m-hafnium oxide, Mo_Hf center, charge -3, spin 1/2, about C1 symmetry, nucleus: Hf with 7 O at 1.99 to 2.29 Å, 3.89 Å from the atom with the most spin by hybrid DFT (HSE06) (remark: hardly checked against measurements for such a metal; this charge is never the stable one; the isotropic part lacks core polarization) -> Hf-177 isotropic HFCC 6.37 MHz, ¹⁷⁷Hf anisotropic hyperfine parameter b (A∥ = a + 2b) 0.28 MHz